DFT results

Task: estimate the r²SCAN+rVV10 with HSE06 band edges result for the AlP(100)/InGa<sub>3</sub>N<sub>4</sub>(010) [wurtzite (11-20)] heterointerface.
Answer: VBO (film relative to the substrate) 0.0111 eV and CBO (film relative to the substrate) 0.0890 eV